First-principles data

With DFT-r2SCAN, we obtain for an SnS-type monolayer of GeS (at +2% strain along the zigzag axis with the other axis held, in a form that is relaxed from a start with the two planes slid opposite ways, and the metals close together between the chalcogens, on the polar form's lattice) (remark: not checked against measurements) a total energy with respect to the polar structure of 43.21 meV per 4-atom cell.
Calculations on the SnS-type phase of monolayer SnS (at +2% strain along the armchair axis with the other axis held, in a form that is relaxed from a start with the two planes slid opposite ways, and the metals close together between the chalcogens, on the polar form's lattice) with DFT-PBEsol (remark: not checked against measurements) yield a total energy with respect to the polar structure of 384.29 meV per 4-atom cell.
With r2SCAN+rVV10, we obtain for an SnS-type monolayer of Si2SeTe (Si and Se above, Si and Te below) (in a form that is relaxed from a start with the two planes slid opposite ways, and the metals close together between the chalcogens, on the polar form's lattice) (remark: not checked against measurements; the gap closes away from the polar form, so it's sensitive to the k-mesh) a total energy with respect to the polar structure of -769.61 meV per 4-atom cell.
Calculations on 1L SnGeSeTe (SnS-type, top Ge/Te, bottom Sn/Se) (in a form with the cell's two metals shifted opposite ways, on the polar form's lattice) with DFT-r2SCAN (remark: not checked against measurements) yield a total energy with respect to the polar structure of 121.59 meV per 4-atom cell.